Simulation summary

Crystal  Symmetry  Case  Functional  Remark  Result  observed
Cr3Mo4N8Ti  P3m1, No. 156  -  r²SCAN  -  formation energy from the elements -0.64 eV per atom  -
AlLiS2  R3m, No. 160  -  PBEsol  without LO-TO splitting  top zone-centre optical mode 565 cm^-1  -
CaLa2O6Sn  R-3, No. 148  at 3 GPa  PBEsol  -  low-frequency dielectric constant 29.8  -
LuO8ScTa2  P2, No. 3  -  PBE  doubtful  m_h* (harmonic average over directions) 2.232 mₑ  -
O2Si  P6_222, No. 180  (11-20) in-plane biaxial strain of +2%  PBE  doubtful  m_h* (harmonic average over directions) 2.775 mₑ  -
CHfN3Ti3  Amm2, No. 38  -  r²SCAN  -  DOS near E_F (about ±0.2 eV) 0.367 states/eV per atom  -
Sn  Imma, No. 74  -  PBEsol  -  unit-cell edge length a 5.663 Å; b-axis length 5.949 Å; c-axis length 3.169 Å; density 7.386 g/cm3; avg. NN distance r_NN 3.011 Å; distance from tin to the closest atom in its first coordination shell 3.011 Å  Sn (β (white), I41/amd): density = 7.31 g/cm³ (293 K)
S2TlY  R-3m, No. 166  -  RPBE  -  CBM effective mass 1.07 mₑ  -